According to DFT-LDA, the ScAg$_2$Zn (110) surface (space group P4mm) (film thickness 9.4 Å) has a DOS near E$_F$ (about ±0.2 eV) of 0.716 states/eV per atom.